## low-cristobalite SiO2(101) (single-silanol coverage: 4.9 nm⁻²), band of the Si-O stretch of OH bonded to Si (mixed with the bend of OH bonded to Si; motion of the slab's own bonds; the lower in wavenumber of 2 such; one mode per cell) at the reacting site after the step O-MoCl4* + N2H4 → O-MoCl3(NHNH2)* + HCl (earlier: MoCl5 binds at O-H and loses Cl as HCl), 1.6 nm² cell
r2SCAN+rVV10 results
remark: not checked against measurements; the product may have lower forms
IR band intensity per simulation cell (electric field along the surface normal): 40 km/mol

## carbon (space group #227), oxygen–sulfur complex (O_{C}–S_{C}), in its lowest form at each charge
r2SCAN meta-GGA results
relaxation volume at charge +1, Fermi level at the top of the valence band: 11.7 Å³
Ω_rel for q = +1 with EF at the conduction-band minimum: 12.5 Å³
min. slope of formation energy vs. (001) biaxial tensile strain across orientational variants of the defect, q = +1, EF = VBM: -687 meV/%
maximum dE_f/dε over defect orientations for biaxial tensile strain in the (001) plane, q = +1, EF at the VBM: -394 meV/%
lowest slope of formation energy vs. tensile strain among defect orientations, uniaxial stress along [110], charge +1, Fermi level at the valence band maximum: -366 meV/%
maximum strain derivative of the defect formation energy over orientations, uniaxial tension along [110], charge state +1, Fermi level at the VBM: -125 meV/%